First-principles data

Calculations on an O atom (bonded to 2 In and 1 Zn; 1.70 Å from the defect) at interstitial H (charge -1; as a hydroxyl; nearest metals Ga at 2.3 Å, Zn at 2.4 Å, In at 2.9 Å, Zn at 3.1 Å and In at 3.3 Å) in amorphous In-Ga-Zn oxide (In:Ga:Zn = 2:1:2) with HSE06 on r²SCAN geometries (remark: such values missed their lab check; a learned potential made the glass; the structure isn't a minimum in HSE06; metals trap two of the electrons, and in HSE06 such forms are almost never as stable as charge +1; includes a lasting rearrangement of the glass; the sign means little, as η is near 1) yield a quadrupole coupling C_Q of ¹⁷O of 3.91 MHz. Calculations on F on O's site next to P on Si's site in HfSiO4 (space group I41/amd) (in its lowest form at each charge) with r2SCAN meta-GGA (remark: not checked against measurements) yield a lowest principal value of the elastic dipole (positive if it expands the crystal) (charge -4, Fermi level at the valence band top) of 17.7 eV, a middle principal value of the elastic dipole (positive if it expands the crystal) (charge -4, Fermi level at the valence band top) of 26.1 eV and a highest principal value of the elastic dipole (positive if it expands the crystal) (charge -4, Fermi level at the valence band top) of 35.4 eV. With HSE06 on r²SCAN geometries, we obtain for a Zn atom (bonded to 4 O; 3.68 Å from the defect) at an O vacancy (charge 0; the missing O was bonded to 1 In and 2 Zn; nearest metals Zn at 1.4 Å, Zn at 1.7 Å, In at 1.9 Å, Zn at 3.4 Å and Zn at 3.5 Å) in amorphous In-Zn oxide (In:Zn = 1:1) (remark: such values missed their lab check; a learned potential made the glass; the sign means little, as η is near 1) a quadrupole coupling C_Q of ⁶⁷Zn of 21.8 MHz. Calculations on aqueous-phase [Sn(H$_3$SiO$_4$)(OH)(H$_2$O)$_2$] (seesaw, singlet, ligand bound by 1 O, protonated at O ×3; ligand, in any protonation state: silicate) with B3LYP-D4/C-PCM with no outer waters yield a highest harmonic wavenumber of 3824 cm-1.